Computed values

[PBEsol+DMFT] CrMnIrSi [F-43m]: largest persistent d-electron local moment in the paramagnet = 3.267 μB, highest instantaneous on-site magnetic moment of the d electrons = 3.491 μB
[PBEsol+DMFT] La3FeAl3Si2 [P-62m], (10-10) surface, 6.1 Å film: largest persistent d-electron local moment in the paramagnet = 1.797 μB, highest instantaneous on-site magnetic moment of the d electrons = 2.310 μB, quasiparticle mass enhancement = 2.867
[PBEsol+DMFT] Cu3AgV4O12 [Im-3]: largest persistent d-electron local moment in the paramagnet = 0.631 μB, highest instantaneous on-site magnetic moment of the d electrons = 1.554 μB, quasiparticle mass enhancement = 3.077
[PBEsol+DMFT] MoO3-II [P21/m], Ru substituting for Mo, 1 in 8: largest persistent d-electron local moment in the paramagnet = 1.345 μB, highest instantaneous on-site magnetic moment of the d electrons = 1.989 μB
[PBEsol+DMFT] Nb2W4C3N3 [P3m1]: largest persistent d-electron local moment in the paramagnet = 0.090 μB, highest instantaneous on-site magnetic moment of the d electrons = 1.653 μB
[PBEsol+DMFT] CuSbSe [P2_13]: largest persistent d-electron local moment in the paramagnet = 0.007 μB, highest instantaneous on-site magnetic moment of the d electrons = 0.418 μB
[PBEsol+DMFT] Mo2C [P-31m], Au substituting for Mo, 1 in 18: largest persistent d-electron local moment in the paramagnet = 0.111 μB, highest instantaneous on-site magnetic moment of the d electrons = 1.758 μB
[PBEsol+DMFT] Ba2CuO4 [I4/mmm], (001) facet, film thickness 12.8 Å: largest persistent d-electron local moment in the paramagnet = 0.064 μB, highest instantaneous on-site magnetic moment of the d electrons = 0.882 μB, quasiparticle mass enhancement = 1.073
[PBEsol+DMFT] CuMnSeTe [Cm], neutral vacancy on the manganese sublattice, 32-atom supercell: largest persistent d-electron local moment in the paramagnet = 4.279 μB, highest instantaneous on-site magnetic moment of the d electrons = 4.346 μB
[PBEsol+DMFT] LuCuAs2 [P4/nmm], Mn substituting for Cu, 1 in 8: largest persistent d-electron local moment in the paramagnet = 3.728 μB, highest instantaneous on-site magnetic moment of the d electrons = 3.850 μB
[PBEsol+DMFT] Sr2CuP2O8 [C2/m], germanium incorporated on the phosphorus sublattice, 1 out of 4 (remark: not the ground state): largest persistent d-electron local moment in the paramagnet = 0.494 μB, highest instantaneous on-site magnetic moment of the d electrons = 0.870 μB
[PBEsol+DMFT] Cr3NAs [I4/mcm], (100) facet, film thickness 5.3 Å: largest persistent d-electron local moment in the paramagnet = 3.421 μB, highest instantaneous on-site magnetic moment of the d electrons = 3.684 μB
[PBEsol+DMFT] TiVAl2 [P4/mmm]: largest persistent d-electron local moment in the paramagnet = 0.275 μB, highest instantaneous on-site magnetic moment of the d electrons = 1.885 μB, quasiparticle mass enhancement = 1.321
[PBEsol+DMFT] VZnHgGa [Pmmm]: largest persistent d-electron local moment in the paramagnet = 1.252 μB, highest instantaneous on-site magnetic moment of the d electrons = 2.349 μB, quasiparticle mass enhancement = 2.251
[PBEsol+DMFT] VMo2NbSe8 [P-6m2]: largest persistent d-electron local moment in the paramagnet = 0.652 μB, highest instantaneous on-site magnetic moment of the d electrons = 1.904 μB
[PBEsol+DMFT] orthorhombic GdCrO3, (001) facet, film thickness 10.5 Å (remark: not the ground state): largest persistent d-electron local moment in the paramagnet = 2.878 μB, highest instantaneous on-site magnetic moment of the d electrons = 3.028 μB